Computed values

formula	space group	system	functional	remark	result
Zn8SeTe7	Cm	neutral F interstitial, 32-atom cell	TASK	-	theoretical widest band gap in the vicinity of the Fermi level 2.365 eV; theoretical E_LUMO − E_HOMO 0.000 eV
(001) SrNiO3 surface	Pnma	thickness t = 5.3 Å	HISS	-	theoretical energy gap 1.88 eV
VGaO3	Cmcm	-	PBEsol	not the ground state; without LO-TO splitting	ω_max(Γ) 691 cm-1
Cu3Au-type TiIr3	-	substitutional manganese on the titanium site, 1-in-8 replacement	HSE06	doubtful	substitution energy E_sub 3.03 eV